First-principles data

| Formula | System | Theory | Remark | Result |
|---|---|---|---|---|
| dissociation of adsorbed SiHF3 into SiHF2* and F* on Si-terminated Mo3Si(110) | - | harmonic transition-state theory on rev-vdW-DF2 | this method missed its lab check on barriers | log10 of the forward rate constant in s⁻¹ (200 °C) 5.8; log10 of the forward rate constant in s⁻¹ (300 °C) 7.1; log10 of the forward rate constant in s⁻¹ (400 °C) 8.0; log10 of the backward rate constant in s⁻¹ (300 °C, per site at unit coverages) 6.9; log10 of the reaction probability per collision from the gas (300 °C) -2.9 |
| reaction Ti(NH2)CpCl3* → TiCp(NH)Cl3* + H* on N/Ti-terminated TiN(100) | - | harmonic transition-state theory on optB88-vdW//rev-vdW-DF2 | the same calculation in rev-vdW-DF2 missed its lab check on barriers | log10 of the forward rate constant in s⁻¹ (200 °C) -0.6; log10 of the forward rate constant in s⁻¹ (300 °C) 1.7; log10 of the forward rate constant in s⁻¹ (400 °C) 3.3; log10 of the backward rate constant in s⁻¹ (300 °C, per site at unit coverages) 5.9 |
| surface reaction Ni(PF3)4_ads → Ni(PF3)3_ads + PF3_ads at the Al/Ni-terminated (110) surface of NiAl | - | harmonic transition-state theory on optB88-vdW//rev-vdW-DF2 | the same calculation in rev-vdW-DF2 missed its lab check on barriers | log10 of the forward rate constant in s⁻¹ (200 °C) 1.1; log10 of the forward rate constant in s⁻¹ (300 °C) 3.3; log10 of the forward rate constant in s⁻¹ (400 °C) 4.9; log10 of the backward rate constant in s⁻¹ (300 °C, per site at unit coverages) -5.8; log10 of the reaction probability per collision from the gas (300 °C) -9.2 |
| *NH2NH → *NH2N + *H over Mo(110) | - | harmonic transition-state theory on optB88-vdW//rev-vdW-DF2 | the same calculation in rev-vdW-DF2 missed its lab check on barriers | log10 of the forward rate constant in s⁻¹ (200 °C) 3.7; log10 of the forward rate constant in s⁻¹ (300 °C) 5.5; log10 of the forward rate constant in s⁻¹ (400 °C) 6.7; log10 of the backward rate constant in s⁻¹ (300 °C, per site at unit coverages) -1.4 |
| reaction Si2* → 2 Si* on Si-terminated tetragonal MoSi2(112) | - | harmonic transition-state theory on optB88-vdW//rev-vdW-DF2 | the same calculation in rev-vdW-DF2 missed its lab check on barriers; the surface itself rearranges; the saddle has no imaginary mode on a rigid slab | log10 of the forward rate constant in s⁻¹ (200 °C) 10.1; log10 of the forward rate constant in s⁻¹ (300 °C) 10.6; log10 of the forward rate constant in s⁻¹ (400 °C) 11.0 |
| elementary step Ta(NH2)I3* → Ta(NH)I3* + H* on the N-terminated (10-11) surface of ε-phase TaN | - | harmonic transition-state theory on RPBE//rev-vdW-DF2 | the barrier may be far too high, as the path may not begin at the reactant's lowest pose; no saddle was found on the path; a reactant or product has no intact minimum; further bonds break past the saddle | log10 of the forward rate constant in s⁻¹ (200 °C) 7.3; log10 of the forward rate constant in s⁻¹ (300 °C) 8.4; log10 of the forward rate constant in s⁻¹ (400 °C) 9.2 |
| elementary step SiI2N(C(CH3)(NCH3))(CH3)* → SiI2* + Me-amd* on the silicon-terminated (111) surface of NiSi2 | Me-amd: N,N'-dimethylacetamidinate | harmonic transition-state theory on RPBE//rev-vdW-DF2 | a reactant or product has no intact minimum | log10 of the forward rate constant in s⁻¹ (200 °C) 6.9; log10 of the forward rate constant in s⁻¹ (300 °C) 8.0; log10 of the forward rate constant in s⁻¹ (400 °C) 8.7 |
| reaction Ir(CH2CHCHCH2)(Cp)* + O* → Ir(cyclo[CCHCHCHCH])(CH2CHCHCH2)* + OH* on Ir(211) | - | harmonic transition-state theory on r²SCAN+rVV10//rev-vdW-DF2 | the same calculation in rev-vdW-DF2 missed its lab check on barriers; the barrier may be far too high, as the path may not begin at the reactant's lowest pose | log10 of the forward rate constant in s⁻¹ (200 °C, per site at unit coverages) -2.2; log10 of the forward rate constant in s⁻¹ (300 °C, per site at unit coverages) 0.5; log10 of the forward rate constant in s⁻¹ (400 °C, per site at unit coverages) 2.4; log10 of the backward rate constant in s⁻¹ (300 °C, per site at unit coverages) -14.8 |
| reaction Sc(Me-amd)* + H* → Sc* + HMe-amd* on Sc/Si-terminated ScSi(010) (axes c < a < b) | HMe-amd: N,N'-dimethylacetamidine, Me-amd: N,N'-dimethylacetamidinate | harmonic transition-state theory on optB88-vdW//rev-vdW-DF2 | the same calculation in rev-vdW-DF2 missed its lab check on barriers; the program warned about an electronic state | log10 of the forward rate constant in s⁻¹ (200 °C, per site at unit coverages) -15.9; log10 of the forward rate constant in s⁻¹ (300 °C, per site at unit coverages) -10.6; log10 of the forward rate constant in s⁻¹ (400 °C, per site at unit coverages) -7.0; log10 of the backward rate constant in s⁻¹ (300 °C, per site at unit coverages) 10.5 |
| the reaction Co(Cp)* + H* → Co* + CpH* on Co(0001) | - | harmonic transition-state theory on rev-vdW-DF2 | this method missed its lab check on barriers; only an estimate, as no saddle converged | log10 of the forward rate constant in s⁻¹ (200 °C, per site at unit coverages) -0.3; log10 of the forward rate constant in s⁻¹ (300 °C, per site at unit coverages) 1.8; log10 of the forward rate constant in s⁻¹ (400 °C, per site at unit coverages) 3.4; log10 of the backward rate constant in s⁻¹ (300 °C, per site at unit coverages) 9.1 |
| decomposition of surface-bound Al(C2H5)2(CH3O) to surface-bound Al(C2H5)2 and CH3O on aluminum-terminated Al3Ta(110) | - | harmonic transition-state theory on r²SCAN+rVV10//rev-vdW-DF2 | the same calculation in rev-vdW-DF2 missed its lab check on barriers | log10 of the forward rate constant in s⁻¹ (200 °C) 6.9; log10 of the forward rate constant in s⁻¹ (300 °C) 8.3; log10 of the forward rate constant in s⁻¹ (400 °C) 9.0; log10 of the backward rate constant in s⁻¹ (300 °C, per site at unit coverages) 13.1; log10 of the reaction probability per collision from the gas (300 °C) 0.0 |
| AlHF* → AlH* + F* on Al/Rh-terminated RhAl(110) | - | harmonic transition-state theory on rev-vdW-DF2 | this method missed its lab check on barriers; a bond is so stretched that an adsorbate may be little more than its pieces | log10 of the forward rate constant in s⁻¹ (200 °C) -2.5; log10 of the forward rate constant in s⁻¹ (300 °C) 0.1; log10 of the forward rate constant in s⁻¹ (400 °C) 2.0 |
| the reaction N2O* → NO* + N* on Ru(0001) precovered with 1.9 (EtCp) per nm² | 1.59 nm² cell | harmonic transition-state theory on r²SCAN+rVV10//rev-vdW-DF2 | the same calculation in rev-vdW-DF2 missed its lab check on clean surfaces' barriers | log10 of the forward rate constant in s⁻¹ (200 °C) 11.0; log10 of the forward rate constant in s⁻¹ (300 °C) 11.3; log10 of the forward rate constant in s⁻¹ (400 °C) 11.6; log10 of the backward rate constant in s⁻¹ (300 °C, per site at unit coverages) -4.9; log10 of the reaction probability per collision from the gas (300 °C, if the layer doesn't block it) 0.0 |
| reaction cyclo[CH(SiH2)CHCHCHCH]* → (Cp)* + SiH2* on Ni/Si-terminated NiSi(010) (axes b < a < c) | - | harmonic transition-state theory on rev-vdW-DF2 | this method missed its lab check on barriers | log10 of the forward rate constant in s⁻¹ (200 °C) 6.2; log10 of the forward rate constant in s⁻¹ (300 °C) 7.5; log10 of the forward rate constant in s⁻¹ (400 °C) 8.4; log10 of the backward rate constant in s⁻¹ (300 °C, per site at unit coverages) 4.7 |
| the reaction Al(CH3)2Cl* → Al(CH3)Cl* + CH3* on Al-terminated θ-CuAl2(001) precovered with 21.9 Cu per nm² | 1.46 nm² cell | harmonic transition-state theory on rev-vdW-DF2 | this method missed its lab check on clean surfaces' barriers; the surface itself rearranges; the layer rearranges into a lower form than its reference; an adsorbed state may be short-lived; it may split as it lands; the layer has a lower arrangement that the search missed; the barrier may be too high, as the path starts above the reactants' lowest state; counts from the reactant's rearranged layer; the top may be too high, as its layer is in a higher form than the reactant's; the layer is metastable; may be too fast, as any rise to the separated fragments isn't counted | log10 of the forward rate constant in s⁻¹ (200 °C) 5.6; log10 of the forward rate constant in s⁻¹ (300 °C) 7.0; log10 of the forward rate constant in s⁻¹ (400 °C) 7.9 |
| elementary step Ti(N(CH3)2)2Cl2* + AlI2* → Ti(N(CH3)2)2Cl* + AlClI2* over the Al-terminated (110) surface of γ-TiAl | - | harmonic transition-state theory on r²SCAN+rVV10//rev-vdW-DF2 | the same calculation in rev-vdW-DF2 missed its lab check on barriers; a lower minimum lies just before the saddle; the slab's lower magnetic state isn't used | log10 of the forward rate constant in s⁻¹ (200 °C, per site at unit coverages) 8.1; log10 of the forward rate constant in s⁻¹ (300 °C, per site at unit coverages) 9.0; log10 of the forward rate constant in s⁻¹ (400 °C, per site at unit coverages) 9.6 |
| the reaction Ti(N(CH3)2)4* → Ti(N(CH3)2)3* + N(CH3)2* on Si-terminated C54-TiSi2(111) | - | harmonic transition-state theory on rev-vdW-DF2 | this method missed its lab check on barriers | log10 of the forward rate constant in s⁻¹ (200 °C) 9.8; log10 of the forward rate constant in s⁻¹ (300 °C) 10.4; log10 of the forward rate constant in s⁻¹ (400 °C) 10.8; log10 of the backward rate constant in s⁻¹ (300 °C, per site at unit coverages) 6.8; log10 of the reaction probability per collision from the gas (300 °C) 0.0 |
| reaction SiH2F2(a) → SiHF2(a) + H(a) on RhSi(011) in the MnP structure with Si termination (axes b < a < c) | - | harmonic transition-state theory on r²SCAN+rVV10//rev-vdW-DF2 | the same calculation in rev-vdW-DF2 missed its lab check on barriers; the barrier may be too low, as DFT didn't follow the whole path | log10 of the forward rate constant in s⁻¹ (200 °C) 12.9; log10 of the forward rate constant in s⁻¹ (300 °C) 12.9; log10 of the forward rate constant in s⁻¹ (400 °C) 12.9; log10 of the backward rate constant in s⁻¹ (300 °C, per site at unit coverages) 4.3; log10 of the reaction probability per collision from the gas (300 °C) 0.0 |
| bimolecular surface reaction of WCl6 and AlH2 adsorbates to WCl5 and AlH2Cl adsorbates on the (110) face of tungsten | - | harmonic transition-state theory on optB88-vdW//rev-vdW-DF2 | the same calculation in rev-vdW-DF2 missed its lab check on barriers; only an estimate, as no saddle converged | log10 of the forward rate constant in s⁻¹ (200 °C, per site at unit coverages) 9.2; log10 of the forward rate constant in s⁻¹ (300 °C, per site at unit coverages) 9.8; log10 of the forward rate constant in s⁻¹ (400 °C, per site at unit coverages) 10.3; log10 of the backward rate constant in s⁻¹ (300 °C, per site at unit coverages) -22.7 |
| reaction Rh(acac)(CO)2* → Rh(CH3C(O)CHC(CH2)O)(CO)2* + H* on Rh(111) precovered with 10.2 Si per nm² | 1.57 nm² cell, acac: acetylacetonate | harmonic transition-state theory on r²SCAN+rVV10//rev-vdW-DF2 | the same calculation in rev-vdW-DF2 missed its lab check on clean surfaces' barriers; the slab's lower magnetic state isn't used; may be too fast, as any rise to the separated fragments isn't counted | log10 of the forward rate constant in s⁻¹ (200 °C) 2.8; log10 of the forward rate constant in s⁻¹ (300 °C) 4.5; log10 of the forward rate constant in s⁻¹ (400 °C) 5.7; log10 of the reaction probability per collision from the gas (300 °C) 0.0 |
| reaction Ru(tmm)* → Ru* + tmm* on Ru/Si-terminated CsCl-type RuSi(110) | tmm: trimethylenemethane | harmonic transition-state theory on optB88-vdW//rev-vdW-DF2 | the same calculation in rev-vdW-DF2 missed its lab check on barriers | log10 of the forward rate constant in s⁻¹ (200 °C) -5.5; log10 of the forward rate constant in s⁻¹ (300 °C) -2.3; log10 of the forward rate constant in s⁻¹ (400 °C) -0.1; log10 of the backward rate constant in s⁻¹ (300 °C, per site at unit coverages) 4.4 |
| the reaction cyclo[C(CH2CH3)CH2CH2CH2CH]* → cyclo[C(CH2CH3)CH2CH2CHCH]* + H* on Si-terminated CoSi2(111) | - | harmonic transition-state theory on RPBE//rev-vdW-DF2 | the reactant is unbound in this method, so this means little | log10 of the forward rate constant in s⁻¹ (200 °C) 1.3; log10 of the forward rate constant in s⁻¹ (300 °C) 3.1; log10 of the forward rate constant in s⁻¹ (400 °C) 4.5 |
| splitting of surface-bound Ir(CH2CHCH) into one iridium adatom and adsorbed CH2CHCH on the silicon-terminated (011) face of IrSi (unit-cell edges b < a < c) | - | harmonic transition-state theory on RPBE//rev-vdW-DF2 | the surface itself rearranges | log10 of the forward rate constant in s⁻¹ (200 °C) 1.3; log10 of the forward rate constant in s⁻¹ (300 °C) 3.3; log10 of the forward rate constant in s⁻¹ (400 °C) 4.8; log10 of the backward rate constant in s⁻¹ (300 °C, per site at unit coverages) 5.9 |
| *CHCHCHCHCHO → *CHCHCCHCHO + *H over Cu(111) | - | harmonic transition-state theory on optB88-vdW//rev-vdW-DF2 | the same calculation in rev-vdW-DF2 missed its lab check on barriers | log10 of the forward rate constant in s⁻¹ (200 °C) 2.7; log10 of the forward rate constant in s⁻¹ (300 °C) 4.6; log10 of the forward rate constant in s⁻¹ (400 °C) 5.9; log10 of the backward rate constant in s⁻¹ (300 °C, per site at unit coverages) 8.0 |